Computed values

Formula	Case	Functional	Remark	Result
an isolated pair of neutral In and Os atoms	lowest electronic state found, the interaction energy over the bare nuclei's repulsion	scalar-relativistic r2SCAN	not checked against measurements; lacks spin-orbit coupling, which matters here	ratio of the interatomic potential to the unscreened nuclear Coulomb repulsion at 1.1 Å 0.00374; ratio of the interatomic potential to the unscreened nuclear Coulomb repulsion at 1.2 Å 0.00264; ratio of the interatomic potential to the unscreened nuclear Coulomb repulsion at 1.3 Å 0.00186; ratio of the interatomic potential to the unscreened nuclear Coulomb repulsion at 1.4 Å 0.00131; ratio of the interatomic potential to the unscreened nuclear Coulomb repulsion at 1.5 Å 0.000916; ratio of the interatomic potential to the unscreened nuclear Coulomb repulsion at 1.6 Å 0.000624
N–Xe pair (neutral atoms, isolated)	lowest electronic state found, the interaction energy over the bare nuclei's repulsion	scalar-relativistic r2SCAN	not checked against measurements	ratio of the interatomic potential to the unscreened nuclear Coulomb repulsion at 0.2 Å 0.258; ratio of the interatomic potential to the unscreened nuclear Coulomb repulsion at 0.25 Å 0.199; ratio of the interatomic potential to the unscreened nuclear Coulomb repulsion at 0.3 Å 0.158; ratio of the interatomic potential to the unscreened nuclear Coulomb repulsion at 0.35 Å 0.128; ratio of the interatomic potential to the unscreened nuclear Coulomb repulsion at 0.4 Å 0.106; ratio of the interatomic potential to the unscreened nuclear Coulomb repulsion at 0.45 Å 0.0878
Cd–Xe pair (neutral atoms, isolated)	lowest electronic state found, the interaction energy over the bare nuclei's repulsion	scalar-relativistic r2SCAN	not checked against measurements	ratio of the interatomic potential to the unscreened nuclear Coulomb repulsion at 3.75 Å 2.54e-06
Al–Zn pair (neutral atoms, isolated)	lowest electronic state found, the interaction energy over the bare nuclei's repulsion	scalar-relativistic r2SCAN	not checked against measurements	ratio of the interatomic potential to the unscreened nuclear Coulomb repulsion at 0.2 Å 0.265; ratio of the interatomic potential to the unscreened nuclear Coulomb repulsion at 0.25 Å 0.210; ratio of the interatomic potential to the unscreened nuclear Coulomb repulsion at 0.3 Å 0.165; ratio of the interatomic potential to the unscreened nuclear Coulomb repulsion at 0.35 Å 0.130; ratio of the interatomic potential to the unscreened nuclear Coulomb repulsion at 0.4 Å 0.104; ratio of the interatomic potential to the unscreened nuclear Coulomb repulsion at 0.45 Å 0.0836
an isolated pair of neutral V and Nb atoms	lowest electronic state found, the interaction energy over the bare nuclei's repulsion	scalar-relativistic r2SCAN	not checked against measurements	ratio of the interatomic potential to the unscreened nuclear Coulomb repulsion at 0.6 Å 0.0397; ratio of the interatomic potential to the unscreened nuclear Coulomb repulsion at 0.7 Å 0.0270; ratio of the interatomic potential to the unscreened nuclear Coulomb repulsion at 0.8 Å 0.0175
Be–Os pair (neutral atoms, isolated)	lowest electronic state found, the interaction energy over the bare nuclei's repulsion	scalar-relativistic r2SCAN	not checked against measurements; lacks spin-orbit coupling, which matters here	ratio of the interatomic potential to the unscreened nuclear Coulomb repulsion at 1.3 Å 0.00222; ratio of the interatomic potential to the unscreened nuclear Coulomb repulsion at 1.4 Å 0.00113; ratio of the interatomic potential to the unscreened nuclear Coulomb repulsion at 1.5 Å 0.000340; ratio of the interatomic potential to the unscreened nuclear Coulomb repulsion at 1.6 Å -0.000216; ratio of the interatomic potential to the unscreened nuclear Coulomb repulsion at 1.8 Å -0.000846
Pt–Hg pair (neutral atoms, isolated)	lowest electronic state found, the interaction energy over the bare nuclei's repulsion	scalar-relativistic r2SCAN	not checked against measurements; lacks spin-orbit coupling, which matters here	ratio of the interatomic potential to the unscreened nuclear Coulomb repulsion at 2 Å 5.69e-05; ratio of the interatomic potential to the unscreened nuclear Coulomb repulsion at 2.2 Å 4.68e-07; ratio of the interatomic potential to the unscreened nuclear Coulomb repulsion at 2.4 Å -2.07e-05
Al–Si pair (neutral atoms, isolated)	lowest electronic state found, the interaction energy over the bare nuclei's repulsion	scalar-relativistic r2SCAN	not checked against measurements	ratio of the interatomic potential to the unscreened nuclear Coulomb repulsion at 0.125 Å 0.447; ratio of the interatomic potential to the unscreened nuclear Coulomb repulsion at 0.15 Å 0.396; ratio of the interatomic potential to the unscreened nuclear Coulomb repulsion at 0.2 Å 0.310; ratio of the interatomic potential to the unscreened nuclear Coulomb repulsion at 0.25 Å 0.244; ratio of the interatomic potential to the unscreened nuclear Coulomb repulsion at 0.3 Å 0.195; ratio of the interatomic potential to the unscreened nuclear Coulomb repulsion at 0.35 Å 0.160
an isolated pair of neutral Cl and Rb atoms	lowest electronic state found, the interaction energy over the bare nuclei's repulsion	scalar-relativistic r2SCAN	not checked against measurements	ratio of the interatomic potential to the unscreened nuclear Coulomb repulsion at 1.1 Å 0.0105; ratio of the interatomic potential to the unscreened nuclear Coulomb repulsion at 1.2 Å 0.00771; ratio of the interatomic potential to the unscreened nuclear Coulomb repulsion at 1.3 Å 0.00575; ratio of the interatomic potential to the unscreened nuclear Coulomb repulsion at 1.4 Å 0.00434; ratio of the interatomic potential to the unscreened nuclear Coulomb repulsion at 1.5 Å 0.00327; ratio of the interatomic potential to the unscreened nuclear Coulomb repulsion at 1.6 Å 0.00234
an isolated pair of neutral Cu and Xe atoms	lowest electronic state found, the interaction energy over the bare nuclei's repulsion	scalar-relativistic r2SCAN	not checked against measurements	ratio of the interatomic potential to the unscreened nuclear Coulomb repulsion at 0.3 Å 0.126; ratio of the interatomic potential to the unscreened nuclear Coulomb repulsion at 0.35 Å 0.0988; ratio of the interatomic potential to the unscreened nuclear Coulomb repulsion at 0.4 Å 0.0794; ratio of the interatomic potential to the unscreened nuclear Coulomb repulsion at 0.45 Å 0.0632; ratio of the interatomic potential to the unscreened nuclear Coulomb repulsion at 0.5 Å 0.0502; ratio of the interatomic potential to the unscreened nuclear Coulomb repulsion at 0.6 Å 0.0330
an isolated pair of neutral N and Cd atoms	lowest electronic state found, the interaction energy over the bare nuclei's repulsion	scalar-relativistic r2SCAN	not checked against measurements	ratio of the interatomic potential to the unscreened nuclear Coulomb repulsion at 0.45 Å 0.0878; ratio of the interatomic potential to the unscreened nuclear Coulomb repulsion at 0.5 Å 0.0723; ratio of the interatomic potential to the unscreened nuclear Coulomb repulsion at 0.6 Å 0.0480; ratio of the interatomic potential to the unscreened nuclear Coulomb repulsion at 0.7 Å 0.0319; ratio of the interatomic potential to the unscreened nuclear Coulomb repulsion at 0.8 Å 0.0217; ratio of the interatomic potential to the unscreened nuclear Coulomb repulsion at 0.9 Å 0.0151
I–Ta pair (neutral atoms, isolated)	lowest electronic state found, the interaction energy over the bare nuclei's repulsion	scalar-relativistic r2SCAN	not checked against measurements	ratio of the interatomic potential to the unscreened nuclear Coulomb repulsion at 0.9 Å 0.00761; ratio of the interatomic potential to the unscreened nuclear Coulomb repulsion at 1 Å 0.00543
an isolated pair of neutral Ni and Ga atoms	lowest electronic state found, the interaction energy over the bare nuclei's repulsion	scalar-relativistic r2SCAN	not checked against measurements	ratio of the interatomic potential to the unscreened nuclear Coulomb repulsion at 0.6 Å 0.0352; ratio of the interatomic potential to the unscreened nuclear Coulomb repulsion at 0.7 Å 0.0242; ratio of the interatomic potential to the unscreened nuclear Coulomb repulsion at 0.8 Å 0.0165; ratio of the interatomic potential to the unscreened nuclear Coulomb repulsion at 0.9 Å 0.0111; ratio of the interatomic potential to the unscreened nuclear Coulomb repulsion at 1 Å 0.00750; ratio of the interatomic potential to the unscreened nuclear Coulomb repulsion at 1.1 Å 0.00497
Na–P pair (neutral atoms, isolated)	lowest electronic state found, the interaction energy over the bare nuclei's repulsion	scalar-relativistic r2SCAN	not checked against measurements	ratio of the interatomic potential to the unscreened nuclear Coulomb repulsion at 2.4 Å -0.00121
Ca–Mn pair (neutral atoms, isolated)	lowest electronic state found, the interaction energy over the bare nuclei's repulsion	scalar-relativistic r2SCAN	not checked against measurements	ratio of the interatomic potential to the unscreened nuclear Coulomb repulsion at 0.2 Å 0.263; ratio of the interatomic potential to the unscreened nuclear Coulomb repulsion at 0.25 Å 0.205; ratio of the interatomic potential to the unscreened nuclear Coulomb repulsion at 0.3 Å 0.160; ratio of the interatomic potential to the unscreened nuclear Coulomb repulsion at 0.35 Å 0.125; ratio of the interatomic potential to the unscreened nuclear Coulomb repulsion at 0.4 Å 0.0993; ratio of the interatomic potential to the unscreened nuclear Coulomb repulsion at 0.45 Å 0.0807
an isolated pair of neutral Zr and I atoms	lowest electronic state found, the interaction energy over the bare nuclei's repulsion	scalar-relativistic r2SCAN	not checked against measurements; r2SCAN's free Zr atom has a configuration that isn't the lowest in CCSD(T)	ratio of the interatomic potential to the unscreened nuclear Coulomb repulsion at 1.1 Å 0.00644; ratio of the interatomic potential to the unscreened nuclear Coulomb repulsion at 1.2 Å 0.00483; ratio of the interatomic potential to the unscreened nuclear Coulomb repulsion at 1.3 Å 0.00361; ratio of the interatomic potential to the unscreened nuclear Coulomb repulsion at 1.4 Å 0.00268; ratio of the interatomic potential to the unscreened nuclear Coulomb repulsion at 1.5 Å 0.00195; ratio of the interatomic potential to the unscreened nuclear Coulomb repulsion at 1.6 Å 0.00139
Cd–Cs pair (neutral atoms, isolated)	lowest electronic state found, the interaction energy over the bare nuclei's repulsion	scalar-relativistic r2SCAN	not checked against measurements	ratio of the interatomic potential to the unscreened nuclear Coulomb repulsion at 3.75 Å -7.95e-06
V–La pair (neutral atoms, isolated)	lowest electronic state found, the interaction energy over the bare nuclei's repulsion	scalar-relativistic r2SCAN	not checked against measurements	ratio of the interatomic potential to the unscreened nuclear Coulomb repulsion at 0.7 Å 0.0231; ratio of the interatomic potential to the unscreened nuclear Coulomb repulsion at 0.8 Å 0.0164; ratio of the interatomic potential to the unscreened nuclear Coulomb repulsion at 0.9 Å 0.0116
Ag–Sb pair (neutral atoms, isolated)	lowest electronic state found, the interaction energy over the bare nuclei's repulsion	scalar-relativistic r2SCAN	not checked against measurements	ratio of the interatomic potential to the unscreened nuclear Coulomb repulsion at 1.4 Å 0.00188; ratio of the interatomic potential to the unscreened nuclear Coulomb repulsion at 1.5 Å 0.00127; ratio of the interatomic potential to the unscreened nuclear Coulomb repulsion at 1.6 Å 0.000847; ratio of the interatomic potential to the unscreened nuclear Coulomb repulsion at 1.8 Å 0.000333; ratio of the interatomic potential to the unscreened nuclear Coulomb repulsion at 2 Å 7.53e-05; ratio of the interatomic potential to the unscreened nuclear Coulomb repulsion at 2.2 Å -5.21e-05
an isolated pair of neutral Ca and Te atoms	lowest electronic state found, the interaction energy over the bare nuclei's repulsion	scalar-relativistic r2SCAN	not checked against measurements	ratio of the interatomic potential to the unscreened nuclear Coulomb repulsion at 2 Å 0.000224; ratio of the interatomic potential to the unscreened nuclear Coulomb repulsion at 2.2 Å -0.000199; ratio of the interatomic potential to the unscreened nuclear Coulomb repulsion at 2.4 Å -0.000435
an isolated pair of neutral H and Al atoms	lowest electronic state found, the interaction energy over the bare nuclei's repulsion	scalar-relativistic r2SCAN	not checked against measurements	ratio of the interatomic potential to the unscreened nuclear Coulomb repulsion at 0.6 Å 0.106; ratio of the interatomic potential to the unscreened nuclear Coulomb repulsion at 0.7 Å 0.0781; ratio of the interatomic potential to the unscreened nuclear Coulomb repulsion at 0.8 Å 0.0535; ratio of the interatomic potential to the unscreened nuclear Coulomb repulsion at 0.9 Å 0.0330; ratio of the interatomic potential to the unscreened nuclear Coulomb repulsion at 1 Å 0.0166; ratio of the interatomic potential to the unscreened nuclear Coulomb repulsion at 1.1 Å 0.00379
Te–Pt pair (neutral atoms, isolated)	lowest electronic state found, the interaction energy over the bare nuclei's repulsion	scalar-relativistic r2SCAN	not checked against measurements	ratio of the interatomic potential to the unscreened nuclear Coulomb repulsion at 0.9 Å 0.00794; ratio of the interatomic potential to the unscreened nuclear Coulomb repulsion at 1 Å 0.00558; ratio of the interatomic potential to the unscreened nuclear Coulomb repulsion at 1.1 Å 0.00393
Ta–Re pair (neutral atoms, isolated)	lowest electronic state found, the interaction energy over the bare nuclei's repulsion	scalar-relativistic r2SCAN	not checked against measurements; lacks spin-orbit coupling, which matters here	ratio of the interatomic potential to the unscreened nuclear Coulomb repulsion at 1.8 Å -5.72e-05; ratio of the interatomic potential to the unscreened nuclear Coulomb repulsion at 2 Å -0.000107
Li–Al pair (neutral atoms, isolated)	lowest electronic state found, the interaction energy over the bare nuclei's repulsion	scalar-relativistic r2SCAN	not checked against measurements	ratio of the interatomic potential to the unscreened nuclear Coulomb repulsion at 0.05 Å 0.721; ratio of the interatomic potential to the unscreened nuclear Coulomb repulsion at 0.07 Å 0.648; ratio of the interatomic potential to the unscreened nuclear Coulomb repulsion at 0.1 Å 0.556; ratio of the interatomic potential to the unscreened nuclear Coulomb repulsion at 0.125 Å 0.491; ratio of the interatomic potential to the unscreened nuclear Coulomb repulsion at 0.15 Å 0.434; ratio of the interatomic potential to the unscreened nuclear Coulomb repulsion at 0.2 Å 0.346
an isolated pair of neutral V and Te atoms	lowest electronic state found, the interaction energy over the bare nuclei's repulsion	scalar-relativistic r2SCAN	not checked against measurements	ratio of the interatomic potential to the unscreened nuclear Coulomb repulsion at 0.7 Å 0.0254; ratio of the interatomic potential to the unscreened nuclear Coulomb repulsion at 0.8 Å 0.0182; ratio of the interatomic potential to the unscreened nuclear Coulomb repulsion at 0.9 Å 0.0135
Ni–Rb pair (neutral atoms, isolated)	lowest electronic state found, the interaction energy over the bare nuclei's repulsion	scalar-relativistic r2SCAN	not checked against measurements	ratio of the interatomic potential to the unscreened nuclear Coulomb repulsion at 1.2 Å 0.00321; ratio of the interatomic potential to the unscreened nuclear Coulomb repulsion at 1.3 Å 0.00214; ratio of the interatomic potential to the unscreened nuclear Coulomb repulsion at 1.4 Å 0.00139; ratio of the interatomic potential to the unscreened nuclear Coulomb repulsion at 1.5 Å 0.000871; ratio of the interatomic potential to the unscreened nuclear Coulomb repulsion at 1.6 Å 0.000526; ratio of the interatomic potential to the unscreened nuclear Coulomb repulsion at 1.8 Å 0.000159
an isolated pair of neutral Au and Bi atoms	lowest electronic state found, the interaction energy over the bare nuclei's repulsion	scalar-relativistic r2SCAN	not checked against measurements	ratio of the interatomic potential to the unscreened nuclear Coulomb repulsion at 1 Å 0.00435; ratio of the interatomic potential to the unscreened nuclear Coulomb repulsion at 1.1 Å 0.00308
H–Zn pair (neutral atoms, isolated)	lowest electronic state found, the interaction energy over the bare nuclei's repulsion	scalar-relativistic r2SCAN	not checked against measurements	ratio of the interatomic potential to the unscreened nuclear Coulomb repulsion at 0.05 Å 0.685; ratio of the interatomic potential to the unscreened nuclear Coulomb repulsion at 0.07 Å 0.604; ratio of the interatomic potential to the unscreened nuclear Coulomb repulsion at 0.1 Å 0.508; ratio of the interatomic potential to the unscreened nuclear Coulomb repulsion at 0.125 Å 0.446; ratio of the interatomic potential to the unscreened nuclear Coulomb repulsion at 0.15 Å 0.393; ratio of the interatomic potential to the unscreened nuclear Coulomb repulsion at 0.2 Å 0.306
an isolated pair of neutral In and Lu atoms	lowest electronic state found, the interaction energy over the bare nuclei's repulsion	scalar-relativistic r2SCAN	not checked against measurements	ratio of the interatomic potential to the unscreened nuclear Coulomb repulsion at 0.4 Å 0.0622; ratio of the interatomic potential to the unscreened nuclear Coulomb repulsion at 0.45 Å 0.0482; ratio of the interatomic potential to the unscreened nuclear Coulomb repulsion at 0.5 Å 0.0377; ratio of the interatomic potential to the unscreened nuclear Coulomb repulsion at 0.6 Å 0.0243; ratio of the interatomic potential to the unscreened nuclear Coulomb repulsion at 0.7 Å 0.0162; ratio of the interatomic potential to the unscreened nuclear Coulomb repulsion at 0.8 Å 0.0108
Ga–Te pair (neutral atoms, isolated)	lowest electronic state found, the interaction energy over the bare nuclei's repulsion	scalar-relativistic r2SCAN	not checked against measurements	ratio of the interatomic potential to the unscreened nuclear Coulomb repulsion at 1.4 Å 0.00172; ratio of the interatomic potential to the unscreened nuclear Coulomb repulsion at 1.5 Å 0.00115; ratio of the interatomic potential to the unscreened nuclear Coulomb repulsion at 1.6 Å 0.000724; ratio of the interatomic potential to the unscreened nuclear Coulomb repulsion at 1.8 Å 0.000177; ratio of the interatomic potential to the unscreened nuclear Coulomb repulsion at 2 Å -0.000114; ratio of the interatomic potential to the unscreened nuclear Coulomb repulsion at 2.2 Å -0.000252
Na–Pt pair (neutral atoms, isolated)	lowest electronic state found, the interaction energy over the bare nuclei's repulsion	scalar-relativistic r2SCAN	not checked against measurements; lacks spin-orbit coupling, which matters here	ratio of the interatomic potential to the unscreened nuclear Coulomb repulsion at 0.9 Å 0.0115; ratio of the interatomic potential to the unscreened nuclear Coulomb repulsion at 1 Å 0.00800; ratio of the interatomic potential to the unscreened nuclear Coulomb repulsion at 1.1 Å 0.00555; ratio of the interatomic potential to the unscreened nuclear Coulomb repulsion at 1.2 Å 0.00382; ratio of the interatomic potential to the unscreened nuclear Coulomb repulsion at 1.3 Å 0.00258; ratio of the interatomic potential to the unscreened nuclear Coulomb repulsion at 1.4 Å 0.00171
Zn–W pair (neutral atoms, isolated)	lowest electronic state found, the interaction energy over the bare nuclei's repulsion	scalar-relativistic r2SCAN	not checked against measurements; lacks spin-orbit coupling, which matters here	ratio of the interatomic potential to the unscreened nuclear Coulomb repulsion at 1 Å 0.00503; ratio of the interatomic potential to the unscreened nuclear Coulomb repulsion at 1.1 Å 0.00348; ratio of the interatomic potential to the unscreened nuclear Coulomb repulsion at 1.2 Å 0.00242; ratio of the interatomic potential to the unscreened nuclear Coulomb repulsion at 1.3 Å 0.00170; ratio of the interatomic potential to the unscreened nuclear Coulomb repulsion at 1.4 Å 0.00120; ratio of the interatomic potential to the unscreened nuclear Coulomb repulsion at 1.5 Å 0.000848